{"compound": "Co4RhIr3", "space_group": "C2/m, No. 12", "method": "DFT-r2SCAN", "smallest cobalt–cobalt separation d_min [Å]": 2.49, "first-neighbor distance r(Co–Ir) [Å]": 2.55, "first-neighbor distance r(Rh–Ir) [Å]": 2.62}
{"compound": "HfTi2SnC", "space_group": "P4/mmm", "method": "DFT-r2SCAN", "total DOS at the Fermi energy calculated with SOC [per eV per atom]": 0.39}
{"compound": "Rb2ZnTiS4", "space_group": "Fddd, No. 70", "method": "r2SCAN+rVV10 shifted to the HSE06 gap", "refractive index along the a axis at 589 nm": 2.25, "n (E ∥ b, λ = 589 nm)": 2.13, "refractive index at 589 nm for light polarized along c": 2.09}
{"compound": "Na2MgI2Br2", "space_group": "Cmmm, No. 65", "method": "r2SCAN+rVV10", "m_e* [m_e]": 0.51}
{"compound": "ThNiSn", "space_group": "F-43m", "method": "r2SCAN shifted to the HSE06 gap+SOC", "static refractive index n(0)": 5.19, "high-frequency dielectric constant": 27.0, "refractive index n (λ = 589 nm)": 3.67, "optical absorption edge at 1 μm⁻¹ (direct transitions only) [eV]": 0.35, "computed absorption onset relative to the band gap [eV]": 0.09, "optical absorption edge at 10 μm⁻¹ (direct transitions only) [eV]": 1.01}
{"compound": "Y2Ni2Ag", "space_group": "P4/mbm, No. 127", "method": "DFT-r2SCAN", "electron occupation of the 4d subshell per yttrium atom": 2.2, "Y 4d-band center vs. E_F (occupied states) [eV]": -2.24, "electron occupation of the 3d subshell per nickel atom": 8.9, "Ni 3d-band center vs. E_F (occupied states) [eV]": -1.81, "electron occupation of the 4d subshell per silver atom": 9.8, "Ag 4d-band center vs. E_F (occupied states) [eV]": -5.06}
{"compound": "Li3Nb2VO6", "space_group": "C2/m, No. 12", "method": "r2SCAN+U", "electron occupation of the 4d subshell per niobium atom": 3.3, "Nb 4d-band center vs. VBM (occupied states) [eV]": -3.71, "electron occupation of the 3d subshell per vanadium atom": 3.2, "V 3d-band center vs. VBM (occupied states) [eV]": -3.08, "electron occupation of the 2p subshell per oxygen atom": 5.0, "O 2p-band center vs. VBM (occupied states) [eV]": -5.13}
{"compound": "NbMnRuZn", "space_group": "F-43m, No. 216", "method": "DFT-r2SCAN", "ε_2 at 3 eV excluding the intraband (Drude) term": 25, "ε_2 at 5 eV excluding the intraband (Drude) term": 10}
{"compound": "La2Pt4AuSn3", "space_group": "P-4m2, No. 115", "method": "DFT-r2SCAN", "absorption cross section per unit volume of a small sphere in water from 400 to 700 nm [μm²/μm³]": 20, "absorption cross section per unit volume of a small sphere in water from 700 to 1350 nm [μm²/μm³]": 7.1}
{"compound": "La2Ir4InSb3", "space_group": "P-4m2", "method": "DFT-r2SCAN", "mean imaginary part of the interband dielectric function from 800 to 2500 nm": 24}
{"compound": "Li3CaVN3", "space_group": "R-3, No. 148", "method": "DFT-r2SCAN", "principal EFG component V_zz at the Li site [×10²¹ V/m²]": -0.162, "asymmetry parameter of the electric field gradient at Li": 0.39, "abs(C_Q) for Li [MHz]": 0.156, "highest pure quadrupole resonance frequency of lithium [MHz]": 0.080, "principal EFG component V_zz at the Ca site [×10²¹ V/m²]": -1.45, "asymmetry parameter of the electric field gradient at Ca": 0.00}
{"compound": "beryllium silicate", "space_group": "R-3, No. 148", "method": "r2SCAN shifted to the HSE06 gap", "optical absorption edge at 1 μm⁻¹ (direct transitions only) [eV]": 8.21, "computed absorption onset relative to the band gap [eV]": 0.32, "optical absorption edge at 10 μm⁻¹ (direct transitions only) [eV]": 9.39, "α_direct at λ = 589 nm [per μm]": 0.00, "ideal solar cell efficiency for a 0.5 μm thick absorber with direct absorption only [%]": 0.0}
{"compound": "SrZrN2", "space_group": "R-3m, No. 166", "method": "DFT-r2SCAN", "m* of holes parallel to the (001) plane [m_e]": 0.44, "m_h* (∥ c) [m_e]": 1.1}
{"compound": "Ti2PdIn", "space_group": "P4/mmm, No. 123", "method": "DFT-r2SCAN", "magnetization M [μ_B/atom]": 0.00}
{"compound": "TlFeI3", "space_group": "Pnma, No. 62", "method": "r2SCAN+U+rVV10", "hull distance [meV atom⁻¹]": 0.0, "crystallographic density D_x [g/cm3]": 6.31, "energy of formation including the spin-orbit interaction [eV/atom]": -0.510}
{"compound": "Mg3ZnAl", "space_group": "C2/m, No. 12", "method": "DFT-r2SCAN", "first-neighbor distance r(Zn–Al) [Å]": 2.66, "first-neighbor distance r(Mg–Zn) [Å]": 2.73}
{"compound": "Ag3NpCl7", "space_group": "Cm, No. 8", "method": "DFT-HSE06", "computed smallest direct gap [eV]": 2.28}
{"compound": "BaAg2Te2Se6", "space_group": "P-1", "method": "r2SCAN+rVV10", "effective mass of electrons at an angle of 16° to the crystallographic b axis [m_e]": 0.33, "effective mass of electrons at an angle of 20° to [10−1] [m_e]": 0.57, "effective mass of electrons at an angle of 19° to [1−11] [m_e]": 1.2}
{"compound": "Mn3Pd4Cu", "space_group": "Fmmm", "method": "DFT-r2SCAN", "abs(C_Q) for Cu [MHz]": 9.16, "highest pure quadrupole resonance frequency of copper [MHz]": 4.60}
{"compound": "ScPSe2S2", "space_group": "P-1, No. 2", "method": "r2SCAN+rVV10", "stiffness coefficient c45 [GPa]": 0.7, "stiffness coefficient c46 [GPa]": -1.4, "stiffness coefficient c56 [GPa]": 3.0}
{"compound": "Li4BaAg2", "space_group": "P42/mnm, No. 136", "method": "DFT-r2SCAN", "λ_dip (reflectance) [nm]": 410, "reflectance at the dip minimum [%]": 45}
{"compound": "Rb2Si3B2O10", "space_group": "Fdd2, No. 43", "method": "DFT-HSE06", "computed smallest direct gap [eV]": 7.31, "computed SOC-corrected band gap [eV]": 7.31}
{"compound": "SrAgSbSe3", "space_group": "P21/m, No. 11", "method": "r2SCAN+rVV10 shifted to the HSE06 gap", "static refractive index n(0)": 3.19, "high-frequency dielectric constant": 10.1, "refractive index n (λ = 589 nm)": 3.94, "birefringence Δn at long wavelengths": 0.190, "birefringence at 589 nm": 0.532, "optical absorption edge at 1 μm⁻¹ (direct transitions only) [eV]": 1.54}
{"compound": "La2NiGaSi2", "space_group": "Imm2, No. 44", "method": "DFT-r2SCAN", "La-5d N(E_F) per eV per La atom": 0.64, "La-4f N(E_F) per eV per La atom": 0.064, "Ni-3d N(E_F) per eV per Ni atom": 0.50, "Ga-4s N(E_F) per eV per Ga atom": 0.030, "Ga-4p N(E_F) per eV per Ga atom": 0.29, "Si-3p N(E_F) per eV per Si atom": 0.26}